Simulation summary

crystal  symmetry  theory  remark  electronic DOS in a window of about ±0.4 eV centered on the Fermi energy [states/eV per atom]
cubic Au2Sn3Pb  Pn-3m  r2SCAN meta-GGA  doubtful  0.545